First-principles data

Q: What does PBEsol give for CoRu₄Mo (R3, #146) ((0001)-plane biaxial strain: +0.8%)?
A: The lowest zone-center optical phonon frequency (negative if imaginary) is 151.3 cm^-1.

Q: What does PBEsol give for RhCu₃ (P6₃/mmc, #194)?
A: The 300 K lattice-scattering resistivity in the basal plane is 13.60 μΩ cm, the phonon-limited electrical resistivity ρ_c at 300 K is 29.63 μΩ cm, the total EPC strength λ is 0.224 and the mean free path of electrons at 300 K is 8.608 nm.

Q: What does HSE06+D3(BJ) give for CdI2-type ZrTe₂ (under uniaxial strain of +3% in the [11̄00] direction)?
A: The lowest zone-center optical phonon frequency (negative if imaginary) is 108.7 cm^-1.

Q: What does r²SCANh give for AlLuO₃ (R3̄c, #167) (in the LaAlO₃ lattice)?
A: The computed lowest direct band-gap energy E_dir is 6.097 eV.

Q: What does HSE06 give for IrRuYSi₂ (I4̄m2, #119)?
A: The computed E_gap is 0.0 eV.

Q: What does LDA give for Bi₄Te₄SeS (P2/m, #10) (remark: doubtful: the gap is so narrow that the bands may be crossed or inverted)?
A: The computed lowest direct band-gap energy E_dir is 0.030 eV.

Task: estimate the HSEsol result for PdIn (Pm-3m).
Answer: electronic density of states near the Fermi level (within about 0.2 eV) 0.256 states/eV per atom and ⟨v_F⟩ 13.21 10⁵ m/s

Task: estimate the LDA result for ScMnCuPt (F-43m).
Answer: net spin moment 1.0 Bohr magnetons per atom

Q: What does HSE06 give for Al₂AgO₃Cl (Cm, #8)?
A: The CBM effective mass is 0.41 m₀.

Task: estimate the r2SCAN result for PtNb₂ (I4/mcm, #140) ((001)-plane biaxial strain: -1.6%).
Answer: lowest zone-center optical phonon frequency (negative if imaginary) 91.92 cm^-1

Task: estimate the r2SCAN result for IrSi (P4/nmm).
Answer: electronic density of states near the Fermi level (within about 0.2 eV) 0.557 states/eV per atom and ⟨v_F⟩ 5.485 10⁵ m/s

Task: estimate the r2SCAN result for InTl₃K₂Br₆ (C2, #5).
Answer: distance from bromine to the closest atom in its first coordination shell 3.285 Å and maximum first-shell Br–neighbour separation r_max 3.375 Å